Within dielectric-dependent PBE0, amorphous Mg0.6Si0.4O1.02N0.25 on SiGe (remark: a learned potential made the glass; this method failed its lab check) is found to have a computed insulator gap of 5.773 eV. Within r2SCAN+rVV10, NiAl(110) on CoSi(001) (FeSi structure) is found to have a work of separation of 3.03 J/m², a work of adhesion (at most twice the metal's surface energy) of 3.03 J/m², a contact angle of 59 degrees and a spacing of 1.90 Å. tetragonal Si3Ge(210) [diamond structure (310)]/TiO2(100) [P42/mnm] was studied in r2SCAN+rVV10 with HSE06 band edges, where its valence offset (film less substrate) equals 2.70 eV and its conduction offset (film less substrate) equals 0.15 eV. Within r2SCAN+rVV10 with HSE06 band edges, orthorhombic ZrGeTe4(010)/tetragonal InGaSb2(100) [zincblende (110)] is found to have a valence offset (film less substrate) of 0.02 eV and a conduction offset (film less substrate) of 0.55 eV.